Calculated properties

HfGe7Si16S48 (C2, No. 5) / r2SCANh / computed electronic band gap Eg with SOC included: 2.74 eV / density: 2.68 g/cm^3 / signed distance to the hull of all other phases (positive above): 83 meV/atom
Cu10Hg3Cd2Sn5S20 (C2, No. 5) / HSE06 / computed electronic band gap Eg with SOC included: 0.82 eV
ScGa35Se36 (P3m1, No. 156) / HSE06+D3 / computed electronic band gap Eg with SOC included: 1.63 eV / density: 5.17 g/cm^3 / signed distance to the hull of all other phases (positive above): 30 meV/atom
Ga17O16(AsPO6)(AsO4)5 (P1, No. 1) / r2SCANh / computed electronic band gap Eg with SOC included: 2.45 eV / density: 5.11 g/cm^3 / signed distance to the hull of all other phases (positive above): 95 meV/atom
Mg15HgZn8Se16S8 (P1) / r2SCANh / computed electronic band gap Eg with SOC included: 3.25 eV / density: 3.77 g/cm^3 / signed distance to the hull of all other phases (positive above): 33 meV/atom
Ag12InAl11Se12S12 (P1, No. 1) / r2SCANh / computed electronic band gap Eg with SOC included: 2.57 eV / density: 4.56 g/cm^3 / signed distance to the hull of all other phases (positive above): 11 meV/atom
Ag16InAl15Se8S24 (P1) / r2SCANh / computed electronic band gap Eg with SOC included: 2.81 eV / density: 4.26 g/cm^3 / signed distance to the hull of all other phases (positive above): 11 meV/atom
LuGa11Al4P16 (I-42m) / r2SCANh / computed electronic band gap Eg with SOC included: 2.31 eV / density: 3.86 g/cm^3 / signed distance to the hull of all other phases (positive above): 68 meV/atom
Bi15Zr16AsO56 (R-3m, No. 166) / HSE06 / computed electronic band gap Eg with SOC included: 2.58 eV
Li60Ta11PO60 (C2/m) / HSE06 / computed electronic band gap Eg with SOC included: 5.16 eV
Ba16MoTe7O40 (P-1, No. 2) / r2SCANh / computed electronic band gap Eg with SOC included: 3.76 eV / density: 6.31 g/cm^3 / signed distance to the hull of all other phases (positive above): 60 meV/atom
PrY11In12S36 (Pm, No. 6) / HSE06+D3 (remark: 4f levels left out) / computed electronic band gap Eg with SOC included: 3.02 eV
Ga7BN8 (Cm, No. 8) / HSE06 / computed electronic band gap Eg with SOC included: 3.41 eV / density: 5.99 g/cm^3 / signed distance to the hull of all other phases (positive above): 141 meV/atom
Ag8Ga7AlO16 (P1, No. 1) / r2SCANh / computed electronic band gap Eg with SOC included: 1.59 eV / density: 6.31 g/cm^3 / signed distance to the hull of all other phases (positive above): 72 meV/atom
HfGe16Si15S48 (P1, No. 1) / HSE06 / computed electronic band gap Eg with SOC included: 2.91 eV
Ba7SrCa8La8Bi8O48 (F222) / r2SCANh / computed electronic band gap Eg with SOC included: 3.80 eV / density: 6.66 g/cm^3 / signed distance to the hull of all other phases (positive above): 21 meV/atom